According to DFT-r2SCAN, the (111) surface of Sc6In2O (Fm-3m) has a surface energy γ of 1.1 J/m2.
According to DFT-r2SCAN, the (131) facet of Fe₅Pd intermetallic (Cmmm) has a surface energy γ of 2.2 J/m2.
At the r2SCAN+rVV10 level, the (110) surface of NaUF6 (Fm-3m) shows a surface energy γ of 0.2 J/m2.
According to DFT-r2SCAN, the (100) facet of Fe₂TiGa intermetallic (Fm3̄m) has a surface energy γ of 1.9 J/m2.
At the DFT-r2SCAN level, the (010) facet of Li₂Mo₃S₄ (lithium molybdenum sulfide) (P1) shows a surface energy γ of 0.5 J/m2.
According to DFT-r2SCAN, the (0001) facet of MnCuGa intermetallic (P6₃/mmc) has a surface energy γ of 1.5 J/m2.
At the r2SCAN+rVV10 level, the (112) surface of Sc5Bi4Se (I4/mmm) shows a surface energy γ of 0.7 J/m2.
At the r2SCAN+rVV10 level, the (011) facet of CuHg₈Cd₃Te₁₂ (copper mercury cadmium telluride) (P1) shows a surface energy γ of 0.3 J/m2.
According to DFT-r2SCAN, the (202̄1) facet of Er₃GeN₂ (P6₃/mmc) has a surface energy γ of 1.4 J/m2.
At the DFT-r2SCAN level, the (011̄5) facet of MgZrO₃ (magnesium zirconium oxide) (R3̄) shows a surface energy γ of 1.3 J/m2.
At the r2SCAN+rVV10 level, the (110) facet of Mg₃ZnS₄ (magnesium zinc sulfide) (Pmn2₁) shows a surface energy γ of 0.7 J/m2.
According to DFT-r2SCAN, the (211) surface of PtPb2 (I4/mcm) has a surface energy γ of 0.4 J/m2.